Calculated properties

With DFT-r2SCAN, we obtain for Cd3In (space group Pm-3m) (+1.6% biaxial strain in the (001) plane) (remark: without LO-TO splitting) a highest optical phonon frequency at Γ of 114 cm^-1.